Q: What does r2SCAN give for double perovskite Sr2AlTaO6 in Fm-3m?
A: The theoretical band gap is 4.1 eV.

Q: What does r2SCAN give for Mo3GeSi2 in P4/mmm (on the lattice of Ru3GeSi2)?
A: The resistivity times mean free path, ρλ (along c) is 6.153 10⁻¹⁶ Ω m².

Task: estimate the PET-OMat-S (machine-learned potential) result for ordered SnSe0.75Te0.25 in R-3m (+1.5% biaxial strain in the (0001) plane, other dimensions held).
Answer: lowest optical phonon at the zone centre (negative if imaginary) -54.32 cm⁻¹

Q: What does DD-RSH-CAM give for Sn3MgO4 in Amm2 (+4.5% shear strain between [010] and [100])?
A: The theoretical band gap is 1.8 eV.

Q: What does optB88-vdW give for NiPd2Zn in Fm-3m?
A: The lowest optical phonon at the zone centre (negative if imaginary) is 135.7 cm⁻¹.

Task: estimate the PBEsol result for KYIn2I6 in R3.
Answer: elastic constant C33 11.06 GPa, elastic constant C44 4.49 GPa, highest zone-centre vibration of the computed cell 155.6 cm⁻¹, Poisson's ratio (Hill average) 0.402, longitudinal speed of sound in a polycrystal 1.896 km/s and transverse speed of sound in a polycrystal 0.768 km/s

Task: estimate the r2SCAN result for WMoN in P2/m.
Answer: resistivity at 300 K 40 μΩ cm

Q: What does v2-sregTM give for Ta2TiCo9 in P-3m1?
A: The density of states within about 0.4 eV of the Fermi level is 0.960 states/eV per atom.